H₂O adsorbed on the (111) face of iridium with an existing adlayer of 3.1 acac/nm² (1.61 nm² cell, acac: acetylacetonate) was studied in rev-vdW-DF2 (remark: the layer rearranges into a lower form than its reference; the layer has a lower arrangement that the search missed; the search may have missed a lower arrangement of the layer), where its shortest O-Ir distance (adsorbate O, surface Ir) equals 2.23 Å and its longest intra-adsorbate O-H bond length equals 1.00 Å.